Calculated properties

- NaCl₃ (R3̄m, rhombohedral): PBEsol volume per atom 29.2 Å^3/atom
- CrTi3C2N2 (P-6m2), on the lattice of CrMo3C2N2: r²SCAN reflectivity at 589 nm 48.18 %, real refractive index (589 nm) 3.617, optical constant k at λ = 589 nm 2.570, real refractive index (193 nm) 2.210, optical constant k at λ = 193 nm 2.044